With r2SCAN, we obtain for Sr₃Rh₃Zn intermetallic (#63) a Rh 4d orbital occupancy per atom of 8.8, a Rh 4d-band center vs. E_F (occupied states) of -1.77 eV, a Zn 3d orbital occupancy per atom of 10 and a Zn 3d-band center vs. E_F (occupied states) of -6.94 eV.
With r2SCAN+U, we obtain for Rb2UPuO6 (Fm-3m) a Rb 4p orbital occupancy per atom of 5.9, a normalized first moment of the occupied Rb 4p projected density of states about the VBM of -9.54 eV, a U 6d orbital occupancy per atom of 1.8, a normalized first moment of the occupied U 6d projected density of states about the VBM of -3.56 eV, a U 5f orbital occupancy per atom of 2.4 and a normalized first moment of the occupied U 5f projected density of states about the VBM of -2.45 eV.